When Zr3NbTi2Ge4 in Amm2 (-1.6% biaxial strain in the (100) plane) is calculated with r2SCAN, the volume is 17.6 Å3/atom.